compound & method & energy from the start [eV] \\
\hline
Si: silicon with 2 C, 1 Ge and 1 H added, and 1 Si removed, in charge state −1, structure ca52a8 & PBEsol & -0.52 \\
HfO2: monoclinic HfO2 with 1 O and 2 Ta added, and 2 Hf removed, in charge state +1, structure c22f40 & PBEsol & 0.10 \\